- aluminum nitride (AlN) (#186), primary knock-on nitrogen atom, wurtzite, PKA bonded to 4 Al, 192-atom supercell at 0 K, recoil direction [0.45 -1 0.55 0.56], 32° from the direction to a bonded neighbor, impact parameter 1.0 Å with the Al atom 1.6 Å ahead, single trajectory at a PKA energy of 22.6 eV: r²SCAN molecular dynamics number of vacant Al sites left 0.00, number of vacant N sites left 1, number of atoms left out of place (interstitial, shifted or on another element's site) 2, number of atoms that took a like atom's site 0.00, final distance of the struck atom from its site 3.7 Å